Within r²SCAN, tetragonal ZrOS in P4/nmm is found to have a net magnetization of 0.0 μ_B/atom.
Within r²SCAN, V₂Si in I422 is found to have a net magnetization of 0.0 μ_B/atom.